Computed values

Compound, System, Theory, Remark, Result
pristine Al(111), "ordered monolayer of the phosphonic acid C6H7O3P (R-PO(OH)2 → RPO3H* + ½ H2, R = phenyl)", optB88-vdW on rev-vdW-DF2 geometries, this kind of calculation missed its lab check, "energetically most favorable coverage on a per-molecule basis (out of 3.63, 4.15 and 4.84) 3.63 molecules/nm²"
pristine Ni(111), "ordered monolayer of the amine C10H6F17N (R-NH2 → RNH2*, R = 1H,1H,2H,2H-perfluorodecyl)", r2SCAN+rVV10 on rev-vdW-DF2 geometries, this kind of calculation missed its lab check, "energetically most favorable coverage on a per-molecule basis (out of 2.4, 2.75 and 3.21) 2.40 molecules/nm²"
"bare tetragonal SrTiO3(001), TiO2-ended", "ordered monolayer of the sulfonic acid C8H18O3S (R-SO3H → RSO3* + H*, R = octyl, H* on a surface anion)", BEEF-vdW on rev-vdW-DF2 geometries, this kind of calculation missed its lab check, "energetically most favorable coverage on a per-molecule basis (out of 2.2, 3.3 and 4.95) 3.30 molecules/nm²"
(110) face of Si with one Si–H bond per top-layer atom, "ordered monolayer of the alkyne C12H5F17 (Si-H* + R-C≡CH → Si-CH=CHR*, R = 1H,1H,2H,2H-perfluorodecyl)", BEEF-vdW on rev-vdW-DF2 geometries, this kind of calculation missed its lab check, most favorable packing density by energy per molecule (2.39 or 3.19) 2.39 molecules/nm²
pristine Rh(111), "ordered monolayer of the phosphonic acid C11H25O3P (R-PO(OH)2 → RPO3H* + ½ H2, R = undecyl)", r2SCAN+rVV10 on rev-vdW-DF2 geometries, this kind of calculation missed its lab check, "energetically most favorable coverage on a per-molecule basis (out of 3.22, 4.02 and 4.6) 4.60 molecules/nm²"
pristine Re(0001), "ordered monolayer of the phosphonic acid C12H27O3P (R-PO(OH)2 → RPO3H* + ½ H2, R = dodecyl)", optB88-vdW on rev-vdW-DF2 geometries, this kind of calculation missed its lab check, "energetically most favorable coverage on a per-molecule basis (out of 3.81, 4.36 and 5.08) 4.36 molecules/nm²"
pristine Ti(0001), "ordered monolayer of the amine C4H11N (R-NH2 → RNH2*, R = butyl)", BEEF-vdW on rev-vdW-DF2 geometries, "this kind of calculation missed its lab check; r2SCAN+rVV10's magnetism here may be an artefact; at one density or more, without spin, though the layer may be magnetic", "energetically most favorable coverage on a per-molecule basis (out of 3.85, 4.49 and 5.39) 4.49 molecules/nm²"
adsorbate-free RuO2(110), "ordered monolayer of the sulfonic acid C8H18O3S (R-SO3H → RSO3* + H*, R = octyl, H* on a surface anion)", optB88-vdW on rev-vdW-DF2 geometries, "this kind of calculation missed its lab check; r2SCAN+rVV10's magnetism here may be an artefact; at one density or more, not every molecule is bonded to the surface; at one density or more, protons moved, so the layer isn't quite the equation's product; at one density or more, without spin, though the layer may be magnetic", "energetically most favorable coverage on a per-molecule basis (out of 2.55, 3.4 and 5.1) 2.55 molecules/nm²"